{"compound": "Sr2Fe2As2N", "space_group": "C2/m", "method": "r²SCAN shifted to the HSE06 gap", "n at 589 nm along the indicatrix axis 4° from the crystallographic c axis": 3.27, "index of refraction for b-polarized light (589 nm)": 3.91, "refractive index nearly perpendicular to (100) at a wavelength of 589 nm": 4.48}
{"compound": "Br4 Hg1 Pb1 Tl2", "space_group": "C2/m", "method": "r²SCAN+rVV10 shifted to the HSE06 gap", "n at 589 nm along the indicatrix axis 30° from the crystallographic c axis": 2.49, "refractive index for 589 nm light polarised at an angle of 51° to the a-axis": 2.62, "index of refraction for b-polarized light (589 nm)": 2.69}
{"compound": "Ba2 Cl2 Mg1 O2", "space_group": "I4/mmm", "method": "r²SCAN shifted to the HSE06 gap", "real part of the refractive index at 589 nm with the electric field perpendicular to c": 1.84, "index of refraction for c-polarized light (589 nm)": 1.89}
{"compound": "defect antifluorite Li6CoO4", "method": "r²SCAN+U shifted to the HSE06 gap", "real part of the refractive index at 589 nm with the electric field perpendicular to c": 1.75, "index of refraction for c-polarized light (589 nm)": 1.72}
{"compound": "RbBiMo2O8", "space_group": "P21/c", "method": "r²SCAN shifted to the HSE06 gap", "index of refraction for b-polarized light (589 nm)": 2.15, "refractive index for 589 nm light polarised at an angle of 13° to the a-axis": 2.21, "n at 589 nm along the indicatrix axis 15° from the crystallographic c axis": 2.23}
{"compound": "C6H2CdN2O4", "space_group": "P21/c", "method": "r²SCAN+rVV10 shifted to the HSE06 gap", "n at 589 nm along the indicatrix axis 45° from the crystallographic c axis": 1.65, "index of refraction for b-polarized light (589 nm)": 1.96, "refractive index for 589 nm light polarised at an angle of 22° to the a-axis": 1.98}
{"compound": "Np2 Pu1 Rb3 Te6", "space_group": "P-31m", "method": "r²SCAN+rVV10 shifted to the HSE06 gap", "real part of the refractive index at 589 nm with the electric field perpendicular to c": 2.83, "index of refraction for c-polarized light (589 nm)": 2.35}
{"compound": "Br1 O1 Tl1", "space_group": "Pmmn", "method": "r²SCAN+rVV10 shifted to the HSE06 gap", "RI at 589 nm (along a)": 2.60, "index of refraction for b-polarized light (589 nm)": 2.39, "index of refraction for c-polarized light (589 nm)": 2.70}